First-principles data

In substituting for Mg (site 2 of 2) in Ba5CaMg4 (space group P4/mmm) (1 in 16) was studied in WC (remark: doubtful: it includes the strain energy of another functional's geometry), where its ΔE$_{sub}$ equals -1.07 eV.
Within hybrid DFT (HSE06), Ge3Si (space group Pmc21) is found to have a theoretical lowest direct bandgap of 0.765 eV.
The (11-20) surface of SrCa2Mg2Ga2 (space group R-3m) (7.3 Å film) was studied in r²SCAN+SOC (remark: doubtful: it includes the strain energy of another functional's geometry), where its surface energy per unit area equals 0.77 J/m².
Within DFT (r2SCAN), the (100) surface of CaNiO3 (space group I4/mcm) (5.0 Å film) is found to have a work function φ of 6.11 eV.
Within DFT (PBEsol), CoFe$_4$(10$\bar{1}$0) (space group P$\bar{3}$m1) (film thickness 8.4 Å) (remark: doubtful) is found to have a net magnetic moment μ of 0.63 Bohr magnetons per atom.
The Co$_{\mathrm{Zn}}$ defect in zinc aluminate spinel (substituted fraction x = 1/4) was studied in DFT (r2SCAN), where its theoretical max. energy gap near E$_F$ equals 2.456 eV and its theoretical energy gap between occupied and unoccupied states equals 2.456 eV.
An ultrathin sheet of TaZr$_3$Te$_8$ (space group R$\bar{3}$m) (1L) was studied in r²SCAN+D3(BJ) (remark: doubtful), where its density of electronic states g(E) within roughly 0.2 eV on either side of the Fermi level equals 0.363 states/eV per atom.
The As$_{\mathrm{Sn}}$ defect (site 2 of 2) in Sn$_3$Te$_4$ (space group R$\bar{3}$m) (substituted fraction x = 1/12) was studied in DFT (LDA), where its density of electronic states g(E) within roughly 0.4 eV on either side of the Fermi level equals 0.490 states/eV per atom.
Within WC, Al$_2$Zn$_2$Pd$_3$(0001) (space group R$\bar{3}$m) (film thickness 6.8 Å) is found to have a density of electronic states g(E) within roughly 0.2 eV on either side of the Fermi level of 0.448 states/eV per atom.
A (100)-oriented film of Ni$_2$PdZr$_2$ (with a thickness of about 10 Å, orientation given in the ordered crystal's own axes) was studied in hybrid DFT (HSE06), where its theoretical E$_{gap}$ equals 0.00 eV.
Ni$_2$MgAs(010) (space group Cmcm) (film thickness 9.6 Å) was studied in DFT (r2SCAN), where its mean NN distance equals 2.384 Å, its film thickness (nucleus to nucleus) equals 8.513 Å and its closest atom–atom distance equals 2.247 Å.
Within MS0, AlIn$_2$Sb$_3$(100) (space group Cmc2$_1$) (film thickness 8.9 Å) is found to have a work function φ of 4.52 eV.